DFT results

| compound | space group | case | method | remark | result |
|---|---|---|---|---|---|
| NiAgCu₂Al₆ | Cm, No. 8 | neutral Ag antisite on the Al site (Ag_Al) (site 3 of 6), 30-atom cell, from the pure elements | HSE06 | doubtful: it includes the strain energy of another functional's geometry | defect formation energy 0.14 eV |
| PbCd₂Hg₂Se₅ | P1, No. 1 | neutral Hg monovacancy (V_Hg) (site 2 of 2), 30-atom cell | B3PW91 | - | computed width of the largest electronic gap close to EF 1.203 eV |
| KTaN₂ | I-42d, No. 122 | - | PET-MAD-S 1.6 (machine-learned potential) | - | C44 17.57 GPa; ν (Hill average) 0.320; longitudinal sound velocity vl (polycrystalline) 3.841 km s⁻¹; polycrystalline shear wave velocity 1.975 km s⁻¹; Debye temperature ΘD from the average sound velocity 249.1 K |
| AuRhO₂(10-10) surface | P6₃/mmc, No. 194 | 10.6 Å film | r2SCAN+D3(BJ) | - | specific surface energy 1.48 J/m2 |
| FePt₂Au | - | (11-20) slab, about 8 Å thick, with Cu for the outermost Au | PBEsol | - | net magnetization 0.94 μ_B/atom |
| Fe₂Pd₃Ni(100) surface | C2/m, No. 12 | 7.9 Å film | PBEsol | - | density of electronic states g(E) within roughly 0.2 eV on either side of the Fermi level 0.816 states/eV per atom; near-EF spin polarization -61.41 %; highest spin moment of any atom 3.276 Bohr magnetons |
| Au₂PdSn | I-4m2, No. 119 | - | LDA | - | computed electronic band gap 0.00 eV |
| BaTiNiAs2 | - | (100) film, about 12 Å thick, with Hf for the outermost Ti | r2SCAN | doubtful | electron work function 3.87 eV |
| beta-strontium orthosilicate | - | - | PBEsol | - | V/N 13.7 Å³/atom |
| SnGeSi | P-3m1, No. 164 | neutral Sn antisite on the Si site (Sn_Si), 24-atom cell | PBEsol | - | density of electronic states g(E) within roughly 0.4 eV on either side of the Fermi level 0.246 states/eV per atom |
| AgAl₃(100) surface | Pmmn, No. 59 | 4.4 Å film | PBEsol | - | density of electronic states g(E) within roughly 0.2 eV on either side of the Fermi level 0.433 states/eV per atom |
| NiPtBi₂(11-20) surface | P-3m1, No. 164 | 10.7 Å film | HSE06 | - | density of electronic states g(E) within roughly 0.2 eV on either side of the Fermi level 0.424 states/eV per atom |